MgCdIn4O8 (F-43m) | PBEsol+D3(BJ) | electron effective mass m*: 0.21 m₀
Li3AsO4 (I-42m) | r2SCAN | electron effective mass m*: 0.58 m₀
CaCdSi2N4 (I-4) | HLE17 | electron effective mass m*: 0.34 m₀
BaLaBS4 (C2/m) | EV93 | electron effective mass m*: 1.07 m₀